Simulation summary

corundum (aluminum oxide), pair made of a substitutional Zn impurity at the Al site and interstitial H, spin magnetic moments of 2 and 1 μB in charge states +2 and +1, respectively; r2SCAN meta-GGA (remark: it has rearranged away from the named sites; one vibration describes it poorly; one charge would lose its carrier to a band; from an extrapolated curve; such barriers missed their lab check, and real ones can be far lower); height of the crossing point above the initial-state minimum in the configuration coordinate diagram, hole capture at q = +1 0.62 eV